According to r²SCAN+U, a WInO4(20-1) slab [C2/m, No. 12] has an ionization potential of 5.53 eV.